DFT results

Within LDA, zinc gallium tin nitride (ZnGa2SnN4) (space group Pmm2) is found to have an average volume per atom of 12 Å^3/atom. Within PET-MAD-S 1.6 (machine-learned potential), tin platinum sulfide (SnPtS4) (space group Imma) is found to have a softest optical mode frequency at q = 0 (negative if unstable) of 74.09 cm-1, an average lattice thermal conductivity at 300 K of 13.12 W/m-K and an average lattice thermal conductivity of the isotopically pure crystal at 300 K of 13.41 W/m-K. Within G0W0+BSE, Rb2LiAsF6 (space group Fm-3m) is found to have a binding energy E_bind of the lowest momentum-direct exciton of 1.794 eV, a spectral position of the lowest-energy bright exciton of 5.891 eV and a BSE refractive index at 589 nm of 1.608. Within optB88-vdW, B2 CoGa (+4.5% shear, axes [001] and [110]) (remark: without LO-TO splitting) is found to have an ω_max(Γ) of 254 cm-1. beryllium cadmium telluride (BeCd3Te4) (space group Cm) was studied in LDA, where its excess enthalpy over a mechanical mixture of P63mc CdTe and P63mc BeTe equals 46.27 meV per atom. strontium vanadium oxide (Sr3VO4) (space group P2/c) was studied in r2SCAN, where its maximum spin magnetic moment on a single atom equals 2.408 μ_B. Within SOGGA, cobalt telluride (CoTe) (space group P63/mmc) is found to have an average volume per atom of 16 Å^3/atom. ruthenium copper platinum oxide (Ru2CuPtO8) (space group Immm) (biaxially strained by -1.5% in the (100) plane) was studied in PBEsol (remark: without LO-TO splitting), where its ω_max(Γ) equals 764 cm-1. NaMg2InSe3S (space group Cm) was studied in PET-OMAD-S (machine-learned potential), where its transverse wave speed c_T in a polycrystalline solid equals 1.784 km s⁻¹ and its elastic Debye temperature θ_D equals 199.4 K. ordered W0.5Mo0.5Se2 (space group Cm) (at 2 GPa) was studied in optPBE-vdW, where its softest optical mode frequency at q = 0 (negative if unstable) equals 98.93 cm-1. the Ti-Mo-Au compound Ti3Mo3Au2 (space group R32) was studied in PBEsol, where its formation energy per atom equals -0.2 eV/atom. Mg2Cd4ZnS7 (space group R3m) was studied in PBEsol, where its average electron effective mass equals 0.17 mₑ.